Simulation summary

the aqueous cleavage of the Si-O bond of SiF3-OSiH3 (a cluster model of SiO2) by H3PO4, 1 further explicit water, etchant at 1 mol/L, associative path / r²SCAN-D4/SMD//B3LYP-D4 (remark: this method missed its lab check; in ωB97M-V/SMD it lies below a neighboring minimum, so is no barrier from that side) / Gibbs energy of the first transition state relative to the separated reactants (Si-O forms, 25 °C) 21.7 kJ/mol / Gibbs energy of the third transition state relative to the separated reactants (H transfer, 25 °C) 25.7 kJ/mol